DFT results

[r2SCAN+rVV10] substrate-free Hf0.5Zr0.5O2 film 8 cation layers thick, cut parallel to the (011) plane of the monoclinic P21/c crystal, hafnium and zirconium occupying alternate planes, 3 NH3 added to each face of the 38 Å² cell (remark: not checked against measurements; sensitive to the arrangement of H; the k-mesh can miss a band edge): E_vac − E_CBM(bulk) at the surface with the higher vacuum level = 0.19 eV, electron affinity (EA) based on the bulk conduction band edge, on the side where the vacuum level is lower = 0.12 eV
[one-shot HSE06 on r2SCAN+rVV10 orbitals and geometries] theta-Al2O3 (100) slab model (space group C2/m, 6 cation layers, no substrate), 1 exchanges of one O for 2 Cl on each face per 33 Å² cell, 2×1 supercell, hkl referred to 11.8 × 2.9 × 5.6 Å (remark: not checked against measurements; the k-mesh can miss a band edge): electron affinity from the bulk CBM, averaged over both surfaces = 3.85 eV
[one-shot HSE06 on r2SCAN+rVV10 orbitals and geometries] unsupported (210) thin film of brookite-phase TiO2 with 4 cation layers, Miller indices referred to a 9.2 × 5.4 × 5.1 Å cell, 7 H2O adsorbed per 73 Å² surface cell on each side (remark: not checked against measurements; some molecules are loosely bound and turn easily; sensitive to the arrangement of H; one-shot gaps come out too wide in this compound; the k-mesh can miss a band edge): electron affinity from the bulk CBM, averaged over both surfaces = 3.21 eV
[r2SCAN+rVV10] free-standing (011) slab of polar orthorhombic (Pca21) ZrO2 with 8 cation layers, P ∥ c, 4 H2O(ads) per face and 1 H⁺ transferred (+ face → − face) per 38 Å² cell (remark: not checked against measurements; some molecules are loosely bound and turn easily; sensitive to the arrangement of H; the k-mesh can miss a band edge): bulk-based EA of the negatively polarized surface = 1.33 eV
[one-shot HSE06 on r2SCAN+rVV10 orbitals and geometries] unsupported ZnO(110) film (NaCl structure, Fm-3m, 10 cation layers), double-sided adsorption, 5 H2O per side per (2×2) cell of 51 Å² (remark: not checked against measurements; some molecules are loosely bound and turn easily; sensitive to the arrangement of H; the k-mesh can miss a band edge): electron affinity from the bulk CBM, averaged over both surfaces = 3.53 eV
[one-shot HSE06 on r2SCAN+rVV10 orbitals and geometries] a free-standing (210) film of 8 cation layers cut from antipolar orthorhombic (Pbca) HfO2, indexed on a 10.0 × 5.2 × 5.0 Å cell, with 3 H2O taken up on each face per 73 Å² cell (remark: not checked against measurements; sensitive to the arrangement of H; the k-mesh can miss a band edge): electron affinity from the bulk CBM, averaged over both surfaces = 1.33 eV